neutral Y atom interacting with a neutral Re atom in vacuum, lowest electronic state found, head-on collision, by centre-of-mass energy by scalar-relativistic Hartree-Fock (remark: not checked against measurements; lacks spin-orbit coupling, which matters here) => turning-point distance for a collision energy of 3 eV 2.026 Å, turning-point distance for a collision energy of 10 eV 1.703 Å, turning-point distance for a collision energy of 30 eV 1.446 Å, turning-point distance for a collision energy of 100 eV 1.178 Å
an isolated pair of neutral P and Ar atoms, lowest electronic state found, head-on collision, by centre-of-mass energy by scalar-relativistic ωB97M-V (remark: not checked against measurements) => turning-point distance for a collision energy of 1 eV 2.464 Å, turning-point distance for a collision energy of 3 eV 1.888 Å, turning-point distance for a collision energy of 10 eV 1.508 Å, turning-point distance for a collision energy of 30 eV 1.237 Å, turning-point distance for a collision energy of 100 eV 0.955 Å, turning-point distance for a collision energy of 300 eV 0.669 Å